First-principles data

Task: estimate the r2SCAN+rVV10 result for polar orthorhombic (Pca21) Hf0.5Zr0.5O2 with Ba on 3.12% of the cation sites and W on 3.12% of the cation sites (stress-free, one quasi-random Hf15Zr15BaWO64 cell) (remark: not checked against measurements).
Answer: direction-averaged optical permittivity 4.95

Q: What does r2SCAN give for tetragonal P42/nmc HfO$_2$ co-doped with Al on 6.25% of cation sites and H on 3.12% of anion sites (stress-free, one quasi-random Hf30Al2O62H2 cell) (remark: not checked against measurements; the tetragonal cell is distorted, and is tetragonal only on average; the cell is held, and may deform if free)?
A: The direction-averaged optical permittivity is 4.62.

Q: What does r2SCAN+rVV10 give for polar o-HfO$_2$ with 6.25% of the cations replaced by Ho and 1.56% of the O sites left vacant as compensation (stress-free, one quasi-random Hf30Ho2O63 cell) (remark: not checked against measurements)?
A: The direction-averaged optical permittivity is 4.68.

Q: What does HSE06 give for monoclinic (P21/c) HfO2 with S on 1.56% of the anion sites (stress-free, Hf32O63S cell) (remark: not checked against measurements)?
A: The direction-averaged optical permittivity is 4.37.